When Cs2MnF4 (space group Fmmm) is calculated with mBJ, the total magnetic moment per atom is 0.00 μB per atom.
We ran r2SCAN+SOC on FeScC2 (space group No. 38) (under biaxial strain of -0.8% in the (001) plane) and found that its total magnetic moment per atom is 0.35 μB per atom.
When Al5Mn2Mo (space group No. 139) (-3% uniaxial deformation along [100]) is calculated with HSE06, the total magnetic moment per atom is 0.85 μB per atom.
We ran MS1 on Co2NiIn3 (space group I4/mmm) (I4/mmm order with 56% unlike pairs) and found that its total magnetic moment per atom is 0.40 μB per atom.